Simulation summary

amorphous InGaZnO4 of low density (5.53 g/cm³), O atom (bonded to 2 In and 1 Zn; 2.93 Å from the defect) at interstitial H (charge +1; as a hydroxyl; nearest metals Zn at 2.4 Å, In at 2.6 Å, In at 2.7 Å, Ga at 2.9 Å and In at 3.4 Å) by r²SCAN (remark: such values missed their lab check; a learned potential made the glass; includes a lasting rearrangement of the glass; the sign means little, as η is near 1) -> C_Q(¹⁷O) 4.46 MHz, quadrupolar asymmetry 0.94